Calculated properties

* Nb3GaN in Cmcm, (130) surface: r2SCAN E_surf 1.76 J m-2
* Mn3Ir5 in Cmmm, (221) face: r2SCAN E_surf 2.26 J m-2
* Ti3O3N2 in Cmcm, (100) face: r2SCAN+rVV10 E_surf 1.25 J m-2
* Sc2IrGa in P4/mmm, (102) surface: r2SCAN E_surf 1.37 J m-2